DFT results

With r2SCAN+rVV10, we obtain for a single Ru adatom on the Mo(110) surface whose outermost layer is one-quarter Pt (remark: the added element's arrangement is assumed) a shortest adatom–Mo bond length at the global-minimum site of 2.34 angstrom, an elevation above the unadsorbed surface's outermost atom at the energetically lowest site of 1.75 angstrom, a Bader charge at the lowest-energy site of -0.43 e and an absolute value of the Hirshfeld-projected spin moment on the adatom, most stable site of 0.00 μ_B.